Task: estimate the PBEsol result for hafnium iron hydride (Hf3Fe6H8) (space group I41/a).
Answer: volume 8.4 Å³/atom

Q: What does r2SCAN give for a (110)-oriented surface of tungsten molybdenum silicide (W2MoSi3) (space group P4/nmm)?
A: The work function is 4.52 eV.

Q: What does r²SCAN+U give for NaNiO2 (sodium nickel oxide) (space group Pna21)?
A: The energy of formation is -1.20 eV/atom.

Task: estimate the r²SCAN+rVV10 result for cesium erbium gallium bromide (Cs2ErGaBr6) (space group P21/c).
Answer: density 4.44 g/cm³ and energy above competing phases 53 meV/atom

Q: What does r2SCAN give for titanium chromium carbide (Ti3CrC) (space group P4/mmm)?
A: The net moment is 0.00 μB/atom.

Q: What does r2SCAN give for the V-Ni compound VNi3 (space group Pmmn)?
A: The net moment is 0.00 μB/atom.

Task: estimate the r²SCAN+DMFT at 600 K with a fixed double counting, paramagnetic result for the Fe-Ru compound FeRu (space group P-6m2) (double counting: fixed, bands: r2scan, kelvin: 600).
Answer: paramagnet's gap by DMFT 0.0 eV, paramagnet's largest lasting local moment along one axis by DMFT 0.70 μB and largest instantaneous local moment along one axis by DMFT 2.05 μB

Q: What does r²SCAN+rVV10 give for thallium barium tin telluride (Tl8BaSnTe6) (space group I4/m)?
A: The energy of formation is -0.56 eV/atom.